* ScInN2 (P4/mmm), O substituting for N (next to 2 In and 4 Sc), 1 in 16: DFT (PBEsol) substitution energy E_sub -2.54 eV